DFT (LDA) predicts that Nb6RuAu (Pm-3) has a N(E) within ~0.4 eV of EF of 0.848 states/eV per atom. SevenNet-l3i5 (machine-learned potential) gives MgZnGeO4 (Imma) a bulk modulus of 161 GPa. optB88-vdW predicts that the tetragonal Y2CaAs2 (100) surface (P4/mbm) (7.8 Å thick) has a N(E) within ~0.2 eV of EF of 0.495 states/eV per atom. rMS-RPBEl predicts that rhombohedral AlZn2Ca4 (R-3m) has a N(E) within ~0.2 eV of EF of 0.706 states/eV per atom. WC gives IrAl3 (P63/mmc) a N(E) within ~0.4 eV of EF of 0.227 states/eV per atom. SG4 predicts that tetragonal Ga3NiRh2 (P4/mmm) has a N(E) within ~0.2 eV of EF of 0.507 states/eV per atom. DFT (r2SCAN) gives a neutral Al vacancy in tetragonal Al4Ni3Pt (I4/mmm) (32-atom supercell) a mean outward relaxation of the nearest neighbours around the defect of -0.022 Å and a maximum host-atom displacement Δr_max of 0.079 Å. MACE-MPA-0 (machine-learned potential) predicts that a neutral Cu vacancy (next to 4 Al, 4 Co and 4 Cu) in tetragonal Al2Cu4Co (I4mm) (vs. pure elements, 35 atoms/cell) has a defect formation enthalpy ΔHf of 0.76 eV. hybrid DFT (HSE06) gives the cubic Cu3Ge (111) surface (Pm-3m) (14.8 Å thick) a vacuum work function of 4.74 eV. Experimentally, Cu3Ge (ε1 (orthorhombic), Pmmn) has a work function of 4.47 eV (film, epitaxial on c-plane sapphire, twinned, average over surface, KPFM). DFT-PBEsol gives orthorhombic PdRb2Br2ClI (Amm2) an E_f of -1.29 eV/atom. r2SCAN+rVV10 predicts that neutral interstitial O in tetragonal Au14MnMg (P4/mmm) (32-atom supercell) (remark: doubtful: the result may have an error that comes from the set-up or the analysis) has a largest on-site spin moment of 4.372 μ_B. PET-OMat-S (machine-learned potential) predicts that the hexagonal IrTiP (10-10) surface (P-62m) (10.7 Å thick) has a specific surface energy of 2.03 J/m2. r2SCAN+rVV10 gives the (10-10) surface of La3FeAl3Si2 (P-62m) (12.2 Å film) a vacuum work function of 2.92 eV. optB88-vdW gives substitutional Au on the Fe site in cubic Al3Fe2Si (Fd-3m) (1 out of 8) (remark: doubtful: it includes the strain energy of another functional's geometry) a ΔE_sub of 1.28 eV. DFT (r2SCAN) gives neutral interstitial H in rhombohedral SnSr4O6 (R-3c) (vs. pure elements, 44 atoms/cell) a defect formation enthalpy ΔHf of 2.08 eV. DFT (r2SCAN) gives TiCuAg3Al (Amm2) a N(E) within ~0.4 eV of EF of 0.384 states/eV per atom and a mixing energy relative to TiCu4Al and TiAg4Al in the Cmmm structure of 42.31 meV/atom.